First-principles data

Compound; Space group; Case; Method; Remark; Result
tetragonal Ag2 In4 Y1; P4/mmm, no. 123; -; DFT-r2SCAN; -; E_form -0.29 eV per atom
monoclinic Ga4 O8 Si1; C2/m, no. 12; +3% (001) biaxial strain; DFT-PBEsol; -; "frequency of the lowest Γ-point optical mode (negative values denote imaginary frequencies) 101.3 cm^-1; average high-frequency dielectric constant 3.886; long-wavelength refractive index n∞ averaged over polarisation directions 1.971"
tetragonal K2 Li2 S1 Se1; P4mm, no. 99; -; DFT-HSE06; -; calculated min. direct gap 3.965 eV
tetragonal Hg1 Pb1 S4 Zn2; I-42m, no. 121; -; DFT-r2SCAN; doubtful: the cell and its end members may not have kept one structure; mixing enthalpy with respect to I-42m PbHg3S4 and I-42m PbZn3S4 7.281 meV atom⁻¹